First-principles data

formula	case	functional	remark	core-level C 1s binding-energy shift (relative to C bonded to N and 3 C in gaseous Mo(NtBu)2(NMe2)2) [eV]
amorphous SiO<sub>2</sub> surface at a coverage of 4.1 F atoms per nm²	C atom (bonded to N and 3 C; one of 2 alike) of intact adsorbed Mo(NtBu)2(NMe2)2, 0.69 nm⁻² coverage	HSE06 ΔSCF on r2SCAN+rVV10 geometries	not checked against measurements; one small patch, and a learned potential made the glass; the surface is metastable, as it has a lower form	0.80